Computed values

Calculations on amorphous ZrSiO4 with one added Mo atom (charge state +5, EF at midgap, averaged over the lowest-energy site of each cell) with PBEsol on r2SCAN geometries (remark: not checked against measurements; a learned potential made the glass) yield a solution energy relative to bulk Mo of 2.20 eV and a solution energy referenced to the isolated Mo atom of -4.92 eV.
Calculations on a Cr substitutional on Ni in nickel monosilicide (NiSi) (Pnma, No. 62) with r2SCAN meta-GGA (remark: not checked against measurements) yield a solution energy of Cr relative to bulk Cr and bulk Ni of 1.31 eV.
With RPBE on r2SCAN geometries, we obtain for Fe on Al's site in RhAl (Pm-3m) (rich limits set by the pure elements or spontaneous vacancies, ignoring other compounds) (remark: not checked against measurements) a Fe impurity formation energy in the Rh-rich limit, referenced to bulk Fe of -0.15 eV and a Fe impurity formation energy in the Al-rich limit, referenced to bulk Fe of 1.43 eV.
With RPBE on rescaled r2SCAN geometries, we obtain for B trapped at a vacancy of V in vanadium disilicide (VSi2) (P6222, No. 180) (B coordination: 4 Si + 3 V, vacancy E_f included, reference states: α-B (rhombohedral) and pure V) (remark: not checked against measurements) an energy of solution ΔE_sol (ZPE not included) of 3.91 eV.